{"compound": "2H-aluminium nitride", "system": "S(N)-B(Al) complex, charge 0, spin 1/2, about Cs symmetry, nucleus: Al with 4 N at 1.90 to 1.93 Å, 3.12 Å from the atom with the most spin, mean of 2 alike", "method": "HSE06", "remark": "this charge is never the stable one; the isotropic part lacks core polarization", "²⁷Al isotropic hyperfine coupling constant [MHz]": 25.9, "b(²⁷Al) = (A_∥ − A_iso)/2 [MHz]": 1.69}